Relaxed structures from a DFT study of the aqueous cleavage of the Si-N bond of SiF3-NHSiH3 (a cluster model of silicon nitride) by HF; no further explicit waters

They can include metastable forms and fragments. Learned potentials proposed many of the starting structures.

The reactants' complex (4 F, 5 H, 1 N and 2 Si atoms, singlet), relaxed in B3LYP-D4 in a continuum of water:
12
pbc="F F F"
F -0.23 -0.55 -2.692
Si -0.839 -0.52 -1.228
F -2.336 -0.014 -1.385
F -0.932 -2.011 -0.697
N 0.126 0.407 -0.194
Si -0.093 0.55 1.573
F 2.616 -0.629 -0.458
H 0.388 1.308 -0.618
H 1.226 0.862 2.16
H -0.594 -0.764 2.026
H -1.065 1.622 1.877
H 1.732 -0.261 -0.363

The products' complex (4 F, 5 H, 1 N and 2 Si atoms, singlet), relaxed in B3LYP-D4 in a continuum of water:
12
pbc="F F F"
F -1.437 -0.026 -1.229
Si -1.546 -1.492 -0.674
F -0.568 -2.435 -1.465
F -3.021 -2.003 -0.87
N 0.419 1.575 1.129
Si 1.604 0.871 0.096
F -1.197 -1.522 0.857
H -0.493 1.815 0.742
H 2.897 0.834 0.822
H 1.718 1.707 -1.125
H 1.321 -0.525 -0.355
H 0.305 1.201 2.071

An intermediate (4 F, 5 H, 1 N and 2 Si atoms, singlet), relaxed in B3LYP-D4 in a continuum of water:
12
pbc="F F F"
F 1.769 0.08 -2.551
Si 0.923 0.31 -1.151
F 1.392 -1.126 -0.556
F 1.748 1.655 -0.785
N -0.068 0.564 0.507
Si -1.128 -0.798 1.098
F -0.489 0.438 -1.934
H 0.609 0.795 1.248
H -0.251 -1.706 1.859
H -2.168 -0.192 1.953
H -1.709 -1.443 -0.094
H -0.629 1.422 0.407
